crystal; system; theory; remark; result
amorphous Ga-Zn oxide (Ga:Zn = 1:1); "Zn atom (neighbours O at 1.89, 1.93 and 1.97 Å; nearest metal Ga at 2.77 Å; 3.61 Å from the defect) at an O vacancy holding one H (charge 0; as H on metal; the missing O was bonded to 1 Ga and 3 Zn; nearest metals Zn at 2.0 Å, Zn at 2.0 Å, Ga at 2.0 Å, Zn at 2.1 Å and Zn at 3.6 Å)"; HSE06 on r2SCAN geometries; "a learned potential made the glass; this form is never the stable one in HSE06"; "net s spin on the atom (in its PAW sphere) 0.038 electrons; net p spin on the atom (in its PAW sphere) 0.049 electrons; net d spin on the atom (in its PAW sphere) 0.014 electrons"
anatase TiO2 with 1 Al for Ti and 1 Sb for Ti in 16 formula units; lowest arrangement found, stress-free, space group Pmm2; r2SCAN+rVV10; not checked against measurements; calculated band gap 2.6 eV
ferroelectric Pca21 Hf0.5Zr0.5O2 with the Al_Hf–V_O pair at a head-to-tail 90° (011) domain wall; a twin that exchanges b and c, by the operation (a,c,b), cations ordered in planes that alternate along a, charge +1, defect at (0, 0, 0) and (0.25, -0.25, -0.25) of the non-polar parent's cell, 3-fold O site, one defect per 75 Å² of wall; LDA on r2SCAN+rVV10 geometries; "not checked against measurements; the periodic cell distorts the wall's potential step; uncorrected for its images' field, which can attract the wall"; size of its energy difference between the two domains 0.000 eV
vacant N site near the interface of Si3N4 on both polar faces of GaN; 3.3 Å into the GaN from interface 2, the N face, (000-1), of GaN against Si3N4, total charge +2, reaction: H in the N vacancy → the vacancy + H on a nearby anion; HSE06 hybrid DFT; "one path at one site in one model; a higher saddle may be missing; not checked against measurements"; "forward barrier 1.62 eV; reverse barrier 2.27 eV"